Calculated properties

MnCo3Ga4 (P4/mmm)
functional: HSEsol
net magnetic moment μ: 0.6 Bohr magnetons per atom